Relaxed structures from a DFT study of these cases:
- bis(cyclopentadienyl)dimethylhafnium adsorbed on a full inhibitor layer of bis(dimethylamino)dimethylsilane (bound by SiMe2(NMe2)2 → SiC6H17N2* + ½ H2; 1.9 per nm²) on bare Ru(0001)
- the reaction HfCp2Me2 → C12H15Hf* + H* (by C-H scission; HfCp2Me2 = bis(cyclopentadienyl)dimethylhafnium) at a full inhibitor layer of bis(dimethylamino)dimethylsilane (bound by SiMe2(NMe2)2 → SiC6H17N2* + ½ H2; 1.9 per nm²) on bare Ru(0001)
- the reaction [C6H17N2Si]* + HfCp2Me2 → Me* + [C6H17N2Si]Hf(C5H5)2Me* (HfCp2Me2 = bis(cyclopentadienyl)dimethylhafnium) at a full inhibitor layer of bis(dimethylamino)dimethylsilane (bound by SiMe2(NMe2)2 → SiC6H17N2* + ½ H2; 1.9 per nm²) on bare Ru(0001)
- bis(cyclopentadienyl)dimethylhafnium adsorbed on a full inhibitor layer of bis(dimethylamino)dimethylsilane (bound by SiMe2(NMe2)2 → SiC6H17N2* + ½ H2; 1.9 per nm²), less one molecule per cell, on bare Ru(0001)
- the reaction HfCp2Me2 → C12H15Hf* + H* (by C-H scission; HfCp2Me2 = bis(cyclopentadienyl)dimethylhafnium) at a full inhibitor layer of bis(dimethylamino)dimethylsilane (bound by SiMe2(NMe2)2 → SiC6H17N2* + ½ H2; 1.9 per nm²), less one molecule per cell, on bare Ru(0001)
- the reaction HfCp2Me2 → Hf(C5H5)Me2* + C5H5* (HfCp2Me2 = bis(cyclopentadienyl)dimethylhafnium) at a full inhibitor layer of bis(dimethylamino)dimethylsilane (bound by SiMe2(NMe2)2 → SiC6H17N2* + ½ H2; 1.9 per nm²), less one molecule per cell, on bare Ru(0001)
- the reaction [C6H17N2Si]* + HfCp2Me2 → Me* + [C6H17N2Si]Hf(C5H5)2Me* (HfCp2Me2 = bis(cyclopentadienyl)dimethylhafnium) at a full inhibitor layer of bis(dimethylamino)dimethylsilane (bound by SiMe2(NMe2)2 → SiC6H17N2* + ½ H2; 1.9 per nm²), less one molecule per cell, on bare Ru(0001)

They can include metastable forms and reference structures, such as a clean host or a free molecule. Learned potentials proposed many of the starting structures, and made any amorphous part.

A slab (C30H67HfN6Ru100Si3), relaxed in r2SCAN+rVV10 with the first 50 atoms held:
207
Lattice="13.485 0 0 -6.7425 11.6784 0 0 0 30" pbc="T T F"
Ru 0 1.557 6
Ru 2.697 1.557 6
Ru 5.394 1.557 6
Ru 8.091 1.557 6
Ru 10.788 1.557 6
Ru -1.349 3.893 6
Ru 1.348 3.893 6
Ru 4.045 3.893 6
Ru 6.742 3.893 6
Ru 9.439 3.893 6
Ru -2.697 6.229 6
Ru 0 6.229 6
Ru 2.697 6.229 6
Ru 5.394 6.229 6
Ru 8.091 6.229 6
Ru -4.046 8.564 6
Ru -1.349 8.564 6
Ru 1.348 8.564 6
Ru 4.045 8.564 6
Ru 6.742 8.564 6
Ru -5.394 10.9 6
Ru -2.697 10.9 6
Ru 0 10.9 6
Ru 2.697 10.9 6
Ru 5.394 10.9 6
Ru 1.348 0.779 8.126
Ru 4.045 0.779 8.126
Ru 6.742 0.779 8.126
Ru 9.439 0.779 8.126
Ru 12.136 0.779 8.126
Ru 0 3.114 8.126
Ru 2.697 3.114 8.126
Ru 5.394 3.114 8.126
Ru 8.091 3.114 8.126
Ru 10.788 3.114 8.126
Ru -1.349 5.45 8.126
Ru 1.348 5.45 8.126
Ru 4.045 5.45 8.126
Ru 6.742 5.45 8.126
Ru 9.439 5.45 8.126
Ru -2.697 7.786 8.126
Ru 0 7.786 8.126
Ru 2.697 7.786 8.126
Ru 5.394 7.786 8.126
Ru 8.091 7.786 8.126
Ru -4.046 10.121 8.126
Ru -1.349 10.121 8.126
Ru 1.348 10.121 8.126
Ru 4.045 10.121 8.126
Ru 6.742 10.121 8.126
Ru 5.391 1.559 10.241
Ru 8.094 1.555 10.221
Ru 4.069 3.89 10.249
Ru -2.699 6.224 10.241
Ru 2.693 6.218 10.24
Ru 5.406 6.227 10.236
Ru 1.332 8.549 10.205
Ru -1.355 8.565 10.236
Ru -2.704 10.901 10.241
Ru -0.02 10.893 10.218
Ru 2.72 10.903 10.23
Ru -0.013 1.553 10.287
Ru 2.688 1.556 10.26
Ru 10.804 1.555 10.257
Ru -1.336 3.88 10.261
Ru 1.341 3.883 10.263
Ru 6.737 3.906 10.265
Ru 9.449 3.893 10.25
Ru -0.009 6.245 10.262
Ru 8.084 6.221 10.273
Ru -4.042 8.576 10.257
Ru 4.054 8.576 10.273
Ru 6.74 8.565 10.256
Ru -5.382 10.905 10.265
Ru 5.391 10.903 10.297
Ru 6.73 0.748 12.234
Ru 1.335 10.149 12.218
Ru 4.026 0.74 12.283
Ru 1.371 0.776 12.305
Ru 9.416 0.813 12.266
Ru 2.732 3.109 12.288
Ru 8.112 3.105 12.257
Ru 10.773 3.169 12.337
Ru 4.024 5.416 12.296
Ru 9.431 5.445 12.282
Ru -1.348 5.476 12.273
Ru 1.324 5.453 12.256
Ru -2.674 7.758 12.287
Ru 2.671 7.756 12.261
Ru 5.394 7.758 12.296
Ru 8.138 7.796 12.3
Ru -1.395 10.142 12.278
Ru 6.756 10.133 12.326
Ru 12.095 0.785 12.41
Ru 5.442 3.047 12.353
Ru 0.042 3.102 12.399
Ru 6.739 5.475 12.391
Ru -4.075 10.099 12.416
Ru -0.011 7.801 12.479
Ru 3.953 10.073 12.484
H 5.352 9.383 13.352
C 2.549 9.424 14.04
H 8.298 8.166 14.209
C -5.029 9.302 14.203
H 3.1 3.815 14.348
C 3.625 4.796 14.308
C 1.249 10.095 14.331
H 9.677 1.136 14.422
H 7.837 3.178 14.444
H 4.913 7.103 14.449
C 2.306 8.008 14.4
H 7.432 9.723 14.363
C 10.671 3.58 14.451
C 0.85 7.766 14.547
H -2.487 7.952 14.501
C 0.19 9.07 14.466
N 5.756 2.866 14.616
H 1.107 11.135 14.582
H 5.191 0.868 14.745
N 11.773 0.879 14.725
H 7.339 1.499 14.742
H -2.669 4.632 14.711
N 6.459 5.68 14.718
H 1.488 1.535 14.761
N 0.109 3.151 14.757
H 1.128 4.985 14.77
H 3.057 7.33 14.77
H 9.718 3.287 14.897
H -0.623 5.134 14.869
H 2.981 5.48 14.868
H -3.314 6.431 14.88
H 6.504 7.791 14.859
H -0.775 9.28 14.91
H 3.863 1.996 14.971
C 7.133 2.541 14.996
H 3.456 11.189 14.961
C 10.369 0.578 15.081
Si 5.216 4.468 15.136
H 8.384 4.868 15.112
H 0.438 6.937 15.102
C 5.82 6.968 15.057
H 5.578 10.587 15.146
H 0.176 0.041 15.19
C 4.91 1.819 15.205
Si 11.974 2.58 15.212
C 0.231 4.547 15.213
H -2.347 10.719 15.229
C -2.759 7.267 15.326
C 1.181 2.363 15.409
C 7.701 5.605 15.518
H 8.2 6.573 15.486
C 5.873 11.589 15.452
H 2.048 3 15.573
H 3.139 0.143 15.726
H -1.814 6.874 15.72
Si -4.277 9.471 15.956
C -3.101 10.892 16.001
H 10.137 0.87 16.114
H 7.309 2.676 16.074
H 5.544 7.012 16.117
H 4.613 9.075 16.129
H 5.051 1.745 16.292
H 0.309 4.614 16.309
N -3.491 7.977 16.341
H 0.871 1.978 16.387
H 12.495 0.004 16.538
Hf 1.601 9.12 16.534
H -0.154 11.305 16.53
H 7.492 5.372 16.57
H 8.163 0.299 16.953
C 5.103 4.396 17.023
H 3.515 6.766 17.002
C 3.989 8.954 17
H -2.614 11.011 16.972
C 11.881 2.661 17.102
H -1.036 8.44 17.079
C 0.757 11.121 17.111
H 7.297 7.812 17.239
N -5.413 9.763 17.233
H 4.134 3.981 17.312
H 10.881 2.382 17.444
H -1.458 3.697 17.419
H 5.87 3.756 17.468
H 5.189 5.373 17.503
H -0.088 7.02 17.54
C 3.406 7.74 17.454
H 1.866 0.092 17.581
C -3.49 7.323 17.633
C -0.108 8.116 17.561
H -0.888 2.045 17.652
H 9.313 6.46 17.673
C 7.256 8.725 17.83
H 3.809 11.03 17.776
H -2.485 6.962 17.871
H 6.211 9.038 17.912
C 3.561 9.984 17.863
C -5.391 10.945 18.069
H 0.477 11.125 18.17
H -6.414 11.274 18.3
H -3.781 8.021 18.417
C 2.629 8.032 18.598
H -0.173 8.411 18.614
H 7.599 8.476 18.846
C 2.716 9.415 18.842
H -4.892 10.756 19.033
H 2.042 7.323 19.159
H 2.198 9.956 19.618

A slab (C30H67HfN6Ru100Si3), relaxed in r2SCAN+rVV10 with the first 50 atoms held:
207
Lattice="13.485 0 0 -6.7425 11.6784 0 0 0 30" pbc="T T F"
Ru 0 1.557 6
Ru 2.697 1.557 6
Ru 5.394 1.557 6
Ru 8.091 1.557 6
Ru 10.788 1.557 6
Ru -1.349 3.893 6
Ru 1.348 3.893 6
Ru 4.045 3.893 6
Ru 6.742 3.893 6
Ru 9.439 3.893 6
Ru -2.697 6.229 6
Ru 0 6.229 6
Ru 2.697 6.229 6
Ru 5.394 6.229 6
Ru 8.091 6.229 6
Ru -4.046 8.564 6
Ru -1.349 8.564 6
Ru 1.348 8.564 6
Ru 4.045 8.564 6
Ru 6.742 8.564 6
Ru -5.394 10.9 6
Ru -2.697 10.9 6
Ru 0 10.9 6
Ru 2.697 10.9 6
Ru 5.394 10.9 6
Ru 1.348 0.779 8.126
Ru 4.045 0.779 8.126
Ru 6.742 0.779 8.126
Ru 9.439 0.779 8.126
Ru 12.136 0.779 8.126
Ru 0 3.114 8.126
Ru 2.697 3.114 8.126
Ru 5.394 3.114 8.126
Ru 8.091 3.114 8.126
Ru 10.788 3.114 8.126
Ru -1.349 5.45 8.126
Ru 1.348 5.45 8.126
Ru 4.045 5.45 8.126
Ru 6.742 5.45 8.126
Ru 9.439 5.45 8.126
Ru -2.697 7.786 8.126
Ru 0 7.786 8.126
Ru 2.697 7.786 8.126
Ru 5.394 7.786 8.126
Ru 8.091 7.786 8.126
Ru -4.046 10.121 8.126
Ru -1.349 10.121 8.126
Ru 1.348 10.121 8.126
Ru 4.045 10.121 8.126
Ru 6.742 10.121 8.126
Ru 5.391 1.558 10.244
Ru 8.089 1.555 10.222
Ru 10.804 1.555 10.25
Ru 9.447 3.893 10.244
Ru -2.7 6.229 10.24
Ru 2.694 6.216 10.241
Ru 5.405 6.225 10.238
Ru -1.357 8.562 10.235
Ru 1.334 8.554 10.209
Ru -2.702 10.9 10.239
Ru -0.014 10.891 10.224
Ru 2.716 10.898 10.236
Ru -0.012 1.552 10.284
Ru 2.689 1.555 10.259
Ru -1.337 3.88 10.254
Ru 1.343 3.884 10.259
Ru 4.07 3.89 10.252
Ru 6.736 3.906 10.263
Ru -0.007 6.244 10.262
Ru 8.084 6.221 10.274
Ru -4.038 8.575 10.258
Ru 4.056 8.576 10.273
Ru 6.739 8.566 10.253
Ru -5.383 10.905 10.265
Ru 5.39 10.903 10.299
Ru 6.727 0.744 12.238
Ru 1.334 10.148 12.244
Ru 4.026 0.741 12.283
Ru 1.369 0.778 12.304
Ru 9.415 0.813 12.266
Ru 2.732 3.104 12.283
Ru 8.109 3.108 12.251
Ru 10.774 3.178 12.315
Ru 1.325 5.447 12.256
Ru 4.026 5.413 12.307
Ru 9.428 5.445 12.28
Ru -1.347 5.48 12.27
Ru -2.667 7.761 12.291
Ru 2.679 7.754 12.259
Ru 5.395 7.757 12.294
Ru 8.137 7.796 12.297
Ru -1.402 10.137 12.279
Ru 6.758 10.132 12.33
Ru 12.087 0.796 12.399
Ru 5.445 3.045 12.356
Ru 0.04 3.108 12.39
Ru 6.739 5.476 12.391
Ru -4.069 10.095 12.42
Ru -0.011 7.803 12.466
Ru 3.955 10.073 12.486
H 5.353 9.371 13.348
C 2.568 9.422 14.067
H 8.259 8.179 14.205
C -5.079 9.316 14.176
H 9.618 1.279 14.291
C 3.672 4.81 14.34
H 7.365 9.725 14.315
H 7.874 3.139 14.449
C 10.68 3.686 14.404
H 3.139 3.837 14.383
C 2.356 7.99 14.399
C 1.255 10.053 14.378
H 4.959 7.108 14.508
C 0.905 7.716 14.514
C 0.223 9.004 14.503
N 5.787 2.856 14.625
H -2.622 4.743 14.625
H -3.302 7.162 14.612
N 11.69 0.949 14.683
H 1.349 1.449 14.701
H 7.351 1.469 14.747
N 0.095 3.153 14.715
N 6.503 5.677 14.72
H 3.122 7.312 14.743
H 1.087 11.079 14.672
H 5.226 0.859 14.763
H 1.174 4.95 14.768
H 9.724 3.44 14.872
H -0.573 5.153 14.924
H 3.042 5.497 14.914
H 6.55 7.787 14.904
H -0.759 9.188 14.922
H 3.326 11.31 14.884
C 10.263 0.696 14.983
H 3.891 1.982 14.965
C 7.16 2.515 15.002
H 8.449 4.885 14.995
H 0.507 6.847 15.003
C 5.872 6.96 15.099
H 5.407 10.643 15.125
H 0.048 0.037 15.166
C 4.935 1.813 15.214
Si 11.944 2.641 15.174
C 0.273 4.528 15.217
Si 5.265 4.465 15.152
C 1.14 2.316 15.335
H -2.651 11.049 15.348
H 2.059 2.89 15.424
H -1.74 7.464 15.368
C 5.741 11.633 15.428
C 7.775 5.588 15.47
H 8.262 6.56 15.46
C -2.796 7.254 15.582
H 2.717 0.357 15.8
Si -4.418 9.571 15.936
H 9.982 1.027 15.994
H 7.341 2.65 16.08
H -2.837 6.264 16.065
H 4.741 9.092 16.122
C -3.461 11.146 16.072
H 5.623 6.986 16.165
H 5.062 1.745 16.303
H 0.859 1.99 16.344
H 0.378 4.546 16.309
N -3.427 8.242 16.41
H 12.366 0.066 16.509
H 7.617 5.304 16.519
Hf 1.679 8.941 16.562
H -0.494 10.798 16.572
H -0.44 7.014 16.949
C 5.185 4.389 17.041
C 4.11 9.058 16.995
C 11.851 2.715 17.062
H -3.039 11.284 17.071
N 7.837 9.648 17.18
C 0.384 10.664 17.214
H 0.93 11.617 17.215
H 7.637 7.562 17.327
H 10.852 2.431 17.406
H -1.487 3.75 17.384
H 4.195 4.041 17.351
H 3.836 6.871 17.351
H 3.713 11.208 17.416
H 1.176 0.054 17.482
H 5.914 3.694 17.466
H 5.355 5.352 17.526
C 0.468 7.28 17.492
H -0.916 2.096 17.606
H 1.087 6.375 17.557
C 3.643 7.892 17.645
C -2.839 8.337 17.735
H -1.811 8.719 17.709
C 3.567 10.172 17.672
C 7.414 8.46 17.898
C -5.83 10.819 18.013
H 6.34 8.487 18.11
H -2.816 7.351 18.218
H 0.021 10.515 18.238
H 6.609 10.904 18.337
H -3.428 9.006 18.365
H 0.171 7.521 18.518
C 2.835 8.29 18.734
C 2.779 9.695 18.745
H 7.934 8.368 18.866
H -5.214 10.773 18.928
H 2.326 7.628 19.415
H 2.218 10.306 19.434

A slab (C30H67HfN6Ru100Si3), relaxed in r2SCAN+rVV10 with the first 50 atoms held:
207
Lattice="13.485 0 0 -6.7425 11.6784 0 0 0 30" pbc="T T F"
Ru 0 1.557 6
Ru 2.697 1.557 6
Ru 5.394 1.557 6
Ru 8.091 1.557 6
Ru 10.788 1.557 6
Ru -1.349 3.893 6
Ru 1.348 3.893 6
Ru 4.045 3.893 6
Ru 6.742 3.893 6
Ru 9.439 3.893 6
Ru -2.697 6.229 6
Ru 0 6.229 6
Ru 2.697 6.229 6
Ru 5.394 6.229 6
Ru 8.091 6.229 6
Ru -4.046 8.564 6
Ru -1.349 8.564 6
Ru 1.348 8.564 6
Ru 4.045 8.564 6
Ru 6.742 8.564 6
Ru -5.394 10.9 6
Ru -2.697 10.9 6
Ru 0 10.9 6
Ru 2.697 10.9 6
Ru 5.394 10.9 6
Ru 1.348 0.779 8.126
Ru 4.045 0.779 8.126
Ru 6.742 0.779 8.126
Ru 9.439 0.779 8.126
Ru 12.136 0.779 8.126
Ru 0 3.114 8.126
Ru 2.697 3.114 8.126
Ru 5.394 3.114 8.126
Ru 8.091 3.114 8.126
Ru 10.788 3.114 8.126
Ru -1.349 5.45 8.126
Ru 1.348 5.45 8.126
Ru 4.045 5.45 8.126
Ru 6.742 5.45 8.126
Ru 9.439 5.45 8.126
Ru -2.697 7.786 8.126
Ru 0 7.786 8.126
Ru 2.697 7.786 8.126
Ru 5.394 7.786 8.126
Ru 8.091 7.786 8.126
Ru -4.046 10.121 8.126
Ru -1.349 10.121 8.126
Ru 1.348 10.121 8.126
Ru 4.045 10.121 8.126
Ru 6.742 10.121 8.126
Ru 8.089 1.556 10.239
Ru 4.047 3.897 10.245
Ru 9.449 3.888 10.249
Ru -2.706 6.229 10.243
Ru 0.013 6.229 10.239
Ru 5.391 6.218 10.237
Ru 8.089 6.218 10.231
Ru -4.053 8.557 10.243
Ru -1.352 8.582 10.211
Ru 4.044 8.573 10.247
Ru -5.4 10.91 10.234
Ru -0.006 1.569 10.274
Ru 2.691 1.559 10.252
Ru 5.395 1.553 10.257
Ru 10.797 1.558 10.274
Ru -1.345 3.878 10.253
Ru 1.354 3.891 10.254
Ru 6.736 3.897 10.258
Ru 2.72 6.217 10.258
Ru 1.357 8.575 10.275
Ru 6.744 8.553 10.255
Ru -2.695 10.908 10.261
Ru -0.005 10.898 10.258
Ru 2.686 10.901 10.265
Ru 5.386 10.91 10.266
Ru 1.395 0.8 12.288
Ru 4.054 0.787 12.298
Ru 6.722 0.805 12.296
Ru 9.424 0.768 12.282
Ru 2.708 3.1 12.288
Ru 5.406 3.109 12.299
Ru 8.066 3.135 12.289
Ru -1.363 5.453 12.264
Ru 1.362 5.478 12.263
Ru 6.764 5.456 12.293
Ru 9.413 5.457 12.284
Ru -2.676 7.78 12.292
Ru -0.002 7.781 12.294
Ru 2.709 7.791 12.29
Ru 5.404 7.809 12.277
Ru 8.112 7.817 12.34
Ru -4.08 10.109 12.305
Ru 4.051 10.11 12.296
Ru 6.7 10.102 12.266
Ru 12.158 0.759 12.392
Ru 10.745 3.119 12.353
Ru 0.031 3.165 12.391
Ru 4.059 5.472 12.41
Ru -1.354 10.122 12.358
Ru 1.338 10.15 12.395
C -1.277 8.708 13.994
H -0.448 7.873 14.092
C -4.891 8.79 14.195
H -2.189 8.149 14.345
H -4.315 9.758 14.28
H -1.435 5.181 14.426
H 1.108 0.771 14.48
C 10.506 3.038 14.499
C 3.687 6.06 14.493
H 3.71 7.168 14.468
H 5.284 3.526 14.643
H 2.61 5.842 14.627
H 6.742 6.622 14.6
H 8.764 0.436 14.678
N 12.465 0.767 14.715
N -0.083 3.534 14.693
H 0.286 5.613 14.657
H -4.281 8.062 14.742
H 7.664 8.979 14.739
H 9.661 2.407 14.799
H 10.278 4.053 14.85
H 7.105 10.884 14.835
H -2.953 11.192 14.815
H 7.032 0.559 14.947
H 1.944 4.012 14.948
H 3.08 9.762 14.864
N 1.041 10.265 14.906
H 4.888 10.546 14.943
H 3.904 2.486 14.998
C -0.504 4.921 14.966
C 0.318 0.272 15.063
C 7.928 0.007 15.243
Si -1.408 2.446 15.2
H 10.508 0.195 15.274
H 1.564 2.35 15.347
H 2.017 8.435 15.263
C 1.195 3.366 15.411
H 6.874 5.023 15.363
C 2.182 9.5 15.423
Si -0.545 9.592 15.446
C 4.789 11.536 15.401
C 4.759 3.004 15.454
H 5.095 8.121 15.451
C 6.898 6.094 15.563
H 5.435 2.226 15.842
H 7.924 6.37 15.87
C -2.819 11.223 15.901
H -0.7 5.08 16.04
H 0.54 0.407 16.135
H 3.774 0.582 16.218
Si 4.255 5.627 16.2
H 8.107 0.162 16.32
H 0.31 7.392 16.317
N -1.493 10.776 16.26
C 5.584 7.94 16.416
H 6.494 8.53 16.417
H -3.608 10.617 16.379
H 1.083 3.646 16.468
N 4.363 3.94 16.489
H 2.347 9.686 16.499
H 5.019 11.467 16.475
H 9.088 4.086 16.56
N 5.885 6.483 16.587
C -0.174 8.27 16.748
H -4.935 8.566 16.689
H 6.541 3.368 16.996
C -1.384 2.448 17.094
H 2.803 7.374 17.18
H -1.136 7.951 17.162
H 4.938 8.28 17.225
H 2.979 2.644 17.419
H 2.12 5.775 17.377
C 3.051 6.345 17.442
H -0.529 1.931 17.538
H 11.189 1.985 17.481
H -1.371 3.476 17.47
C 8.593 4.055 17.521
H 0.444 8.6 17.586
C -1.168 11.092 17.637
C 3.847 3.272 17.664
C 8.558 8.239 17.719
H 5.523 0.499 17.802
C 7.248 3.661 17.751
H -3.127 6.936 17.764
H -0.156 10.775 17.892
H 4.603 2.606 18.101
C -3.961 7.378 18.288
H -1.86 10.613 18.348
H 3.54 3.988 18.427
Hf 7.398 6.086 18.352
H 3.384 6.334 18.48
H 6.767 9.219 18.61
C 7.634 8.589 18.728
C 9.174 4.352 18.769
H 10.192 4.671 18.93
C 7.005 3.728 19.137
H 6.076 3.499 19.633
H 4.925 5.5 19.595
H 5.214 7.237 19.748
C 9.209 7.224 19.662
C 8.187 4.179 19.768
C 5.689 6.252 19.805
C 8.041 7.963 19.928
H -3.725 6.635 20.379
H 8.315 4.348 20.827
H 5.995 6.102 20.846
H 7.536 8.033 20.878

A slab (C30H67HfN6Ru100Si3), relaxed in r2SCAN+rVV10 with the first 50 atoms held:
207
Lattice="13.485 0 0 -6.7425 11.6784 0 0 0 30" pbc="T T F"
Ru 0 1.557 6
Ru 2.697 1.557 6
Ru 5.394 1.557 6
Ru 8.091 1.557 6
Ru 10.788 1.557 6
Ru -1.349 3.893 6
Ru 1.348 3.893 6
Ru 4.045 3.893 6
Ru 6.742 3.893 6
Ru 9.439 3.893 6
Ru -2.697 6.229 6
Ru 0 6.229 6
Ru 2.697 6.229 6
Ru 5.394 6.229 6
Ru 8.091 6.229 6
Ru -4.046 8.564 6
Ru -1.349 8.564 6
Ru 1.348 8.564 6
Ru 4.045 8.564 6
Ru 6.742 8.564 6
Ru -5.394 10.9 6
Ru -2.697 10.9 6
Ru 0 10.9 6
Ru 2.697 10.9 6
Ru 5.394 10.9 6
Ru 1.348 0.779 8.126
Ru 4.045 0.779 8.126
Ru 6.742 0.779 8.126
Ru 9.439 0.779 8.126
Ru 12.136 0.779 8.126
Ru 0 3.114 8.126
Ru 2.697 3.114 8.126
Ru 5.394 3.114 8.126
Ru 8.091 3.114 8.126
Ru 10.788 3.114 8.126
Ru -1.349 5.45 8.126
Ru 1.348 5.45 8.126
Ru 4.045 5.45 8.126
Ru 6.742 5.45 8.126
Ru 9.439 5.45 8.126
Ru -2.697 7.786 8.126
Ru 0 7.786 8.126
Ru 2.697 7.786 8.126
Ru 5.394 7.786 8.126
Ru 8.091 7.786 8.126
Ru -4.046 10.121 8.126
Ru -1.349 10.121 8.126
Ru 1.348 10.121 8.126
Ru 4.045 10.121 8.126
Ru 6.742 10.121 8.126
Ru 2.696 1.554 10.246
Ru 8.084 1.554 10.248
Ru -1.342 3.881 10.249
Ru 6.748 3.886 10.241
Ru -2.702 6.224 10.246
Ru 2.695 6.224 10.237
Ru 5.383 6.231 10.245
Ru 8.098 6.222 10.249
Ru -4.041 8.562 10.243
Ru -1.35 8.585 10.222
Ru -5.399 10.914 10.241
Ru -2.68 10.904 10.246
Ru -0.006 10.897 10.25
Ru 2.701 10.895 10.248
Ru 5.396 1.546 10.254
Ru -0.011 1.556 10.275
Ru 10.801 1.556 10.257
Ru 1.35 3.897 10.257
Ru 4.037 3.904 10.256
Ru 9.446 3.886 10.251
Ru 0.007 6.233 10.253
Ru 1.351 8.565 10.26
Ru 4.045 8.564 10.26
Ru 6.737 8.553 10.25
Ru 5.387 10.909 10.264
Ru 1.383 0.796 12.286
Ru 4.045 0.77 12.299
Ru 6.735 0.75 12.308
Ru 9.393 0.775 12.281
Ru 2.693 3.091 12.289
Ru 5.382 3.091 12.303
Ru 8.098 3.088 12.283
Ru 10.755 3.158 12.339
Ru 6.751 5.434 12.296
Ru -1.337 5.459 12.26
Ru 1.396 5.473 12.285
Ru 9.425 5.455 12.287
Ru -2.681 7.772 12.312
Ru 0.003 7.798 12.325
Ru 2.714 7.779 12.306
Ru 5.353 7.816 12.302
Ru 8.106 7.8 12.307
Ru -4.098 10.133 12.29
Ru 1.386 10.126 12.301
Ru 4.03 10.079 12.294
Ru 6.765 10.096 12.308
Ru 12.114 0.771 12.395
Ru 0.027 3.141 12.378
Ru 4.095 5.431 12.409
Ru -1.342 10.116 12.408
C -1.444 8.712 14.028
C -5.292 9.306 14.012
C 5.352 4.717 14.065
H 6.492 4.928 14.096
H -2.376 7.995 14.137
H 5.338 3.566 14.162
H -0.555 7.961 14.16
H 8.242 8.242 14.345
H 7.273 9.747 14.429
C 10.549 3.505 14.463
H -4.428 9.81 14.479
H 9.727 0.954 14.594
H -3.012 11.258 14.648
N 11.863 0.855 14.717
N 0.042 3.303 14.654
H 10.582 4.569 14.736
H -0.831 5.247 14.704
H 0.939 5.219 14.663
H 5.179 7.33 14.686
H 9.599 3.109 14.843
H 3.669 11.006 14.794
H 1.374 1.666 14.88
H 2.131 3.242 14.853
H 7.595 6.443 14.861
H 1.42 10.744 15.019
H 0.333 0.112 15.077
C 10.517 0.375 15.097
C 0.053 4.718 15.078
Si 11.958 2.591 15.166
C 1.256 2.691 15.223
H 5.761 10.631 15.268
H 1.847 8.351 15.391
C 6.061 11.666 15.448
H 2.907 6.234 15.478
H 5.851 1.82 15.628
H 7.066 3.078 15.576
H 6.202 8.417 15.621
C 5.487 7.607 15.709
C -3.019 11.469 15.721
H 4.153 0.794 15.843
Si 4.979 5.03 15.87
C 7.489 6.228 15.936
Si -1.319 9.163 15.858
H 0.087 11.522 15.868
C 0.876 10.776 15.979
H 7.82 5.205 16.11
H -4.067 11.522 16.062
H 10.359 0.445 16.184
C 6.319 2.612 16.225
H 0.09 4.801 16.175
H 4.601 7.948 16.243
H 1.247 2.727 16.324
C 3.279 5.625 16.306
N 0.311 9.488 16.319
H 2.606 4.775 16.412
N 6.097 6.431 16.42
H 8.198 6.913 16.445
C 1.322 8.453 16.357
H 12.774 0.177 16.529
H -1.308 6.718 16.476
H 7.896 9.301 16.537
N -2.282 10.468 16.452
H -2.913 7.425 16.566
H 0.883 7.484 16.604
N 5.356 3.587 16.724
C -1.856 7.609 16.787
H 1.571 11.112 16.763
H 6.846 2.132 17.061
C -1.517 2.66 17.059
H 2.075 8.681 17.128
H 3.239 6.209 17.226
H -1.584 3.704 17.375
H -0.641 2.225 17.546
H 3.946 2.23 17.545
H 11.084 2.158 17.461
C 7.614 9.227 17.579
H 5.428 9.663 17.584
C 4.568 3.087 17.835
C -2.09 10.845 17.84
H 5.304 0.049 17.938
H -1.742 7.707 17.871
H 7.262 3.924 17.985
H 9.553 5.348 17.991
C 6.329 9.429 18.13
H 3.911 3.864 18.225
H -3.053 11.091 18.31
H -1.625 10.037 18.408
Hf 6.906 7.004 18.543
H -3.93 8.719 18.526
C -4.985 8.918 18.636
H 5.22 2.749 18.653
C 7.585 4.605 18.753
C 8.786 5.363 18.752
H 4.152 7.611 18.837
H 4.372 5.878 19.106
C 4.797 6.864 19.312
C 6.423 9.27 19.532
C 7.763 8.964 19.847
C 6.876 4.91 19.931
C 8.813 6.127 19.936
H 5.921 4.505 20.22
H -3.886 6.806 20.227
H 5.609 9.361 20.233
H 4.72 7.018 20.393
C 7.621 5.87 20.655
H 8.154 8.787 20.836
H 7.335 6.317 21.595
